{"compound": "orthorhombic TiCo2CuAlGa", "space_group": "No. 25", "system": "Pmm2-ordered, unlike-pair fraction 0%", "method": "PBEsol", "average DOS within approximately ±0.4 eV of the Fermi level [states/eV per atom]": 0.587, "relative energy taking the Pmm2 atomic ordering with 50% unlike-species pairs as zero [meV per atom]": -2.177}